r2SCAN shifted to the HSE06 gap gives BaCs$_3$F$_9$Mg$_2$ (space group P-3m1) a direct absorption onset at α = 1 μm⁻¹ of 9.02 eV, a calculated absorption threshold measured from the band-gap energy of 0.20 eV, a direct absorption onset at α = 10 μm⁻¹ of 9.67 eV, a direct absorption coefficient at 589 nm of 0.00 per μm and an ideal solar cell efficiency for a 0.5 μm thick absorber with direct absorption only of 0.0 %.
r2SCAN with spin–orbit coupling predicts that C$_{14}$H$_{34}$N$_4$O$_4$ (space group P-1) has a valence-band spin-splitting energy of 0.00 meV, a spin-splitting parameter α of the valence band of 0.00 eV Å, an energy separation of the spin-split conduction bands of 0.00 meV and a conduction-band spin-splitting constant α of 0.00 eV Å.
DFT (r2SCAN) gives Mn$_2$NNi (space group P6$_3$/mmc) a reflectivity at 450 nm of 50 %, a reflectivity at 550 nm of 53 %, a reflectivity at 633 nm of 57 % and a reflectivity at 650 nm of 57 %.
r2SCAN+U gives Fe$_2$O$_9$Sr$_3$Y (space group P-3m1) an avg. Bader charge (Sr) of 1.63 e, an avg. Bader charge (Y) of 2.16 e, an avg. Bader charge (Fe) of 1.98 e and an avg. Bader charge (O) of -1.23 e.
r2SCAN+U+rVV10 predicts that BiI$_6$MnRb (space group P312) has a hull distance of 41 meV per atom, a crystallographic density D$_x$ of 4.61 g cm⁻³ and a formation energy with SOC of -0.818 eV atom⁻¹.
r2SCAN+U predicts that CeMgInCl6 (space group P-31c) has an energy offset ΔE to the next same-spin valence band of 0.00 eV and an absolute energy difference between the majority- and minority-spin VBMs of 0.55 eV.
r2SCAN+U+rVV10 gives Ca2CuO2Br2 (space group I4/mmm) a hull distance of 0.0 meV per atom and a crystallographic density D$_x$ of 4.38 g cm⁻³.
DFT (r2SCAN) gives Mo$_5$Ti$_4$ (space group C2/m) a second-order elastic constant C$_{44}$ of 23.9 GPa, a second-order elastic constant C$_{55}$ of 62.7 GPa, a second-order elastic constant C$_{66}$ of 83.1 GPa, a second-order elastic constant C$_{15}$ of -3.5 GPa, a second-order elastic constant C$_{25}$ of 27.2 GPa and a second-order elastic constant C$_{35}$ of -25.6 GPa.
DFT (r2SCAN) gives Au$_3$LaZn$_4$ (space group P4/mmm) an interband contribution to ε$_2$ at 0.5 eV of 103, an interband contribution to ε$_2$ at 0.75 eV of 72, an interband contribution to ε$_2$ at 1 eV of 52, an interband contribution to ε$_2$ at 1.25 eV of 30, an interband contribution to ε$_2$ at 1.5 eV of 18 and an interband contribution to ε$_2$ at 2 eV of 11.
DFT (r2SCAN) predicts that O$_4$SeZn (space group Cmcm) has a rate of change of the band gap with pressure of 21.2 meV/GPa, a calculated change in band gap per unit volumetric strain of -1.40 eV, a calculated change in the smallest direct energy gap per unit volumetric strain of -2.85 eV and a K of 66.2 GPa.
DFT (r2SCAN) predicts that CaGa$_2$P$_2$ (space group P6$_3$/mmc) has an avg. Bader charge (Ca) of 1.43 e, an avg. Bader charge (Ga) of 0.63 e and an avg. Bader charge (P) of -1.35 e.
r2SCAN+rVV10 gives La7SiBi2N2 (space group I4/mmm) an absorption cross section per unit volume of a small sphere in water from 400 to 700 nm of 14 μm²/μm³ and an absorption cross section per unit volume of a small sphere in water from 700 to 1350 nm of 11 μm²/μm³.
r2SCAN+rVV10 predicts that GePTe (space group Pnna) has a first-neighbor distance r(P–P) of 2.22 Å, a Ge–P nearest-neighbor distance of 2.35 Å and a Ge–Te nearest-neighbor distance of 2.56 Å.
DFT (r2SCAN) predicts that Ag$_7$F$_{31}$Hf$_6$ (space group R-3) has an avg. Bader vol. (Ag) of 18.4 Å3, an avg. Bader vol. (Hf) of 9.1 Å3 and an avg. Bader vol. (F) of 11.6 Å3.
DFT (r2SCAN) predicts that Ga$_3$Zn$_2$ (space group P-3m1) has an average volume per atom of 18 Å³ per atom.
DFT (r2SCAN) predicts that Co$_6$Zn$_6$Zr (space group Immm) has an avg. Bader charge (Zr) of 1.63 e, an avg. Bader charge (Co) of -0.24 e and an avg. Bader charge (Zn) of -0.03 e.
r2SCAN shifted to the HSE06 gap predicts that HfNiSn half-Heusler has a direct absorption coefficient at 589 nm of 52 per μm and an ideal solar cell efficiency for a 0.5 μm thick absorber with direct absorption only of 5.0 %.
DFT (r2SCAN) gives IrY$_2$Zn (space group Amm2) a plasma energy ħω_p of 3.35 eV, an rms band velocity at the Fermi level of 3.88 ×10⁵ m/s, a ρ$_{0λ}$ product of 19.3 ×10⁻¹⁶ Ω m², a ħω_p,min of 2.87 eV, a maximum plasma energy ħω_p of 3.63 eV and a best-axis ρλ of 15.7 ×10⁻¹⁶ Ω m².
DFT (r2SCAN) predicts that cubic SbTi$_3$ has an absorption cross section per unit volume of a small sphere in water from 400 to 700 nm of 18 μm²/μm³ and an absorption cross section per unit volume of a small sphere in water from 700 to 1350 nm of 4.4 μm²/μm³.
DFT (r2SCAN) predicts that AgFeZn$_2$ (space group R-3m) has a heat of formation of 0.1 eV atom⁻¹.
r2SCAN+U gives MgNi$_2$O$_5$ (space group Cmcm) an avg. Bader charge (Mg) of 1.76 e, an avg. Bader charge (Ni) of 1.38 e and an avg. Bader charge (O) of -0.90 e.
r2SCAN+rVV10 gives LiTeI4 (space group Cccm) an interband contribution to ε$_2$ at 0.5 eV of 6.7, an interband contribution to ε$_2$ at 0.75 eV of 1.7, an interband contribution to ε$_2$ at 1 eV of 2.2, an interband contribution to ε$_2$ at 1.25 eV of 6.2, an interband contribution to ε$_2$ at 1.5 eV of 5.5 and an interband contribution to ε$_2$ at 2 eV of 2.9.
DFT (r2SCAN) predicts that CuFe (space group Cmme) has a zz component of the Fe electric-field-gradient tensor in its principal axis system of 2.79 ×10²¹ V/m², a Fe-site field-gradient asymmetry parameter of 0.19, a zz component of the Cu electric-field-gradient tensor in its principal axis system of 0.64 ×10²¹ V/m², a Cu-site field-gradient asymmetry parameter of 0.68, an abs(C$_Q$) for Cu of 3.41 MHz and a highest Cu NQR frequency of 1.83 MHz.
DFT (r2SCAN) gives InPRu$_2$ (space group Pmmn) a heat of formation of -0.4 eV atom⁻¹.
r2SCAN+rVV10 shifted to the HSE06 gap predicts that Tl2AgPSe4 (space group I-4) has a calculated absorption threshold measured from the band-gap energy of 0.03 eV, a direct absorption onset at α = 10 μm⁻¹ of 2.30 eV, a direct absorption coefficient at 589 nm of 5.2 per μm and an ideal solar cell efficiency for a 0.5 μm thick absorber with direct absorption only of 26.4 %.
DFT (r2SCAN) gives NbTi$_2$Zn$_3$ (space group P4/mmm) an interband contribution to ε$_2$ at 3 eV of 17 and an interband contribution to ε$_2$ at 5 eV of 5.2.
DFT (r2SCAN) gives BMgPd$_2$Rh (space group P4/mmm) a reflectivity at 450 nm of 63 %, a reflectivity at 550 nm of 67 %, a reflectivity at 633 nm of 63 % and a reflectivity at 650 nm of 62 %.
DFT (r2SCAN) gives BaGe$_2$Rh$_2$ (space group I4/mmm) a zz component of the Ba electric-field-gradient tensor in its principal axis system of -12.5 ×10²¹ V/m², a Ba-site field-gradient asymmetry parameter of 0.00, an abs(C$_Q$) for Ba of 71.5 MHz, a highest Ba NQR frequency of 35.7 MHz, a zz component of the Rh electric-field-gradient tensor in its principal axis system of 0.94 ×10²¹ V/m² and a Rh-site field-gradient asymmetry parameter of 0.00.
r2SCAN with spin–orbit coupling gives F$_8$InMoNa$_2$ (space group Cmmm) a spin contribution to the magnetization of 0.21 T.
DFT (r2SCAN) gives AsFe$_3$N (space group I4/mcm) a largest sphere-integrated spin magnetic moment of 2.77 μ_B and an altermagnetic stabilisation energy, min E$_{other}$ − min E$_{AM}$ of -45 meV per magnetic atom.
DFT (r2SCAN) predicts that Pt$_7$Zn (space group Fm-3m) has a heat of formation of -0.2 eV atom⁻¹.
DFT (r2SCAN) gives MoNi12Sb3 (space group P4/mmm) a net magnetic moment μ of 0.2 μB/atom.